| Compound | System | Method | Remark | ΔE_HOMO relative to the polar Pca2_1 film, aligned at the anions [eV] | CBM relative to the polar Pca21 film's CBM, anion-aligned [eV] |
|---|---|---|---|---|---|
| polar orthorhombic (Pca21) HfO2 with Y on 6.25% of the cation sites and compensating vacancies on 1.56% of the O sites | clamped to the polar phase's (111) plane at -2% biaxial strain, in its own lowest orientation, one quasi-random Hf30Y2O63 cell | HSE06 on r²SCAN+rVV10 geometries | not checked against measurements | 0.00 | 0.00 |